Calculated properties

r2SCAN predicts that a Si dangling bond (backed by three O) with added H near the interface of SiO2 on Si(001) (model 4) (within non-crystalline SiO2, 3.3 Å from interface no. 1) (remark: one site in one model; a lower structure may be missing; the same calculation in HSE06 missed its lab check) has a binding energy (positive if bound) relative to interstitial H 4.5 Å into the amorphous SiO2 (Fermi level at the CBM of Si) of 3.41 eV.